Calculated properties

## TaBiPb2O6 (P4/mmm)
MACE-MPA-0 (machine-learned potential) results
wavenumber of the lowest-lying optical phonon at the Brillouin zone centre (negative if imaginary): -248.4 cm⁻¹